DFT results

compound	symmetry	functional	theoretical band gap with spin-orbit coupling [eV]
Y2Ta2GeSi	P4mm	r2SCAN	0.00